[DFT-r2SCAN] thallium arsenide TlAs (C2/m): density = 8.11 g/cm³, energy above competing phases = 22 meV/atom, cohesive energy = 2.49 eV/atom, states at Fermi level = 0.28 per eV per atom
[DFT-r2SCAN] benitoite-type BaO9Si3Ti: density = 3.66 g/cm³, energy above competing phases = -21 meV/atom, cohesive energy = 6.51 eV/atom; vs experiment: density 3.6 g/cm³ (298 K)
[DFT-r2SCAN] La2Ni2Cd3 intermetallic (Cmmm): density = 7.67 g/cm³, energy above competing phases = 87 meV/atom, cohesive energy = 3.18 eV/atom, states at Fermi level = 0.59 per eV per atom
[DFT-r2SCAN] YTcSi (P4/nmm): density = 6.20 g/cm³, energy above competing phases = 72 meV/atom, cohesive energy = 5.64 eV/atom, states at Fermi level = 0.75 per eV per atom
[r2SCAN+rVV10] yttrium zinc telluride Y4ZnTe3 (Cmcm): density = 6.05 g/cm³, energy above competing phases = 41 meV/atom, cohesive energy = 4.59 eV/atom, states at Fermi level = 0.50 per eV per atom
[DFT-r2SCAN] Zn2Te3O8 (C2/c): density = 5.54 g/cm³, energy above competing phases = -15 meV/atom, cohesive energy = 3.78 eV/atom
[DFT-r2SCAN] lanthanum tantalum nitride La3Ta2N6 (I4/mmm): density = 8.57 g/cm³, energy above competing phases = -150 meV/atom, cohesive energy = 6.77 eV/atom, states at Fermi level = 0.16 per eV per atom
[DFT-r2SCAN] tantalum molybdenum boride Ta2MoB2 (P4/mbm): density = 13.14 g/cm³, energy above competing phases = -55 meV/atom, cohesive energy = 7.55 eV/atom, states at Fermi level = 0.21 per eV per atom
[DFT-r2SCAN] Pd7Ag intermetallic (Fm-3m): density = 11.63 g/cm³, energy above competing phases = 3 meV/atom, cohesive energy = 3.96 eV/atom, states at Fermi level = 1.14 per eV per atom
[DFT-r2SCAN] titanium vanadium nitride TiV2N (P4/nmm): density = 5.79 g/cm³, energy above competing phases = 5 meV/atom, cohesive energy = 5.71 eV/atom, states at Fermi level = 0.62 per eV per atom
[DFT-r2SCAN] thulium titanium nitride Tm5Ti3N8 (R-3m): density = 9.60 g/cm³, energy above competing phases = 99 meV/atom, states at Fermi level = 0.29 per eV per atom
[DFT-HSE06] Sm2TlTe (Fm-3m): density = 9.16 g/cm³, energy above competing phases = 358 meV/atom
[DFT-r2SCAN] CuHg2InS4 (I-42m): density = 6.25 g/cm³, energy above competing phases = 15 meV/atom, cohesive energy = 2.80 eV/atom
[DFT-r2SCAN] UMn intermetallic (Fd-3m): density = 14.54 g/cm³, energy above competing phases = -112 meV/atom, cohesive energy = 4.46 eV/atom, states at Fermi level = 0.63 per eV per atom
[DFT-r2SCAN] YSc2O4 (Cmcm): density = 4.86 g/cm³, energy above competing phases = 32 meV/atom, cohesive energy = 7.01 eV/atom, states at Fermi level = 0.14 per eV per atom
[DFT-r2SCAN] Ca2Cu12Zn5 intermetallic (R-3m): density = 7.23 g/cm³, energy above competing phases = 28 meV/atom, cohesive energy = 3.18 eV/atom, states at Fermi level = 0.35 per eV per atom
[DFT-r2SCAN] yttrium scandium oxide YSc3O6 (P21/m): density = 4.61 g/cm³, energy above competing phases = 42 meV/atom, cohesive energy = 7.15 eV/atom
[DFT-r2SCAN] magnesium aluminate spinel (Fd-3m): density = 3.58 g/cm³, energy above competing phases = -41 meV/atom, cohesive energy = 6.15 eV/atom; vs experiment: density 3.6 g/cm³ (spinel, 296 K), cohesive energy 6.101 eV per atom
[DFT-r2SCAN] K3Hg11 (Immm): density = 9.36 g/cm³, energy above competing phases = 9 meV/atom, cohesive energy = 0.78 eV/atom, states at Fermi level = 0.32 per eV per atom; vs experiment: density 10.13 g/cm³ (α-La3Al11 type, X-ray density from lattice parameters)
[DFT-r2SCAN] rubidium barium niobium oxide Rb2BaNb2O7 (Fmm2): density = 5.39 g/cm³, energy above competing phases = -32 meV/atom, cohesive energy = 5.86 eV/atom
[DFT-r2SCAN] CePd2Zn3 intermetallic (P6/mmm): density = 8.58 g/cm³, energy above competing phases = -11 meV/atom, cohesive energy = 3.38 eV/atom, states at Fermi level = 0.73 per eV per atom
[DFT-r2SCAN] Heusler AlNi2Ta: density = 10.34 g/cm³, energy above competing phases = 13 meV/atom, cohesive energy = 5.69 eV/atom, states at Fermi level = 0.51 per eV per atom
[DFT-r2SCAN] CrB-type PtZr: density = 12.42 g/cm³, energy above competing phases = -137 meV/atom, cohesive energy = 6.88 eV/atom, states at Fermi level = 0.38 per eV per atom
[DFT-r2SCAN] triclinic copper tungstate: density = 7.74 g/cm³, energy above competing phases = 4 meV/atom, cohesive energy = 5.67 eV/atom; vs experiment: density 7.5 g/cm³ (298 K)
[DFT-PBEsol] Y2BC2 (I4/mmm): density = 5.03 g/cm³, energy above competing phases = -19 meV/atom, states at Fermi level = 0.49 per eV per atom
[DFT-r2SCAN] scandium indium oxide Sc3In5O12 (Ia-3d): density = 5.88 g/cm³, energy above competing phases = 297 meV/atom, cohesive energy = 5.21 eV/atom
[r2SCAN+rVV10] Nd3Mg4In4 intermetallic (Immm): density = 5.77 g/cm³, energy above competing phases = -5 meV/atom, states at Fermi level = 0.28 per eV per atom
[DFT-r2SCAN] GeO6Si2 (C2/c): density = 2.87 g/cm³, energy above competing phases = 48 meV/atom, cohesive energy = 5.90 eV/atom
[DFT-HSE06] C2NO2Y6 (C2/m): density = 5.48 g/cm³, energy above competing phases = 13 meV/atom
[DFT-r2SCAN] As4HgMgSi2 (I-4): density = 5.09 g/cm³, energy above competing phases = 17 meV/atom, cohesive energy = 3.11 eV/atom
[rev-vdW-DF2] SSeZr (P-3m1): density = 4.71 g/cm³, energy above competing phases = 5 meV/atom
[r2SCAN+rVV10] BaCdFSb (P4/nmm): density = 6.36 g/cm³, energy above competing phases = -37 meV/atom, cohesive energy = 3.86 eV/atom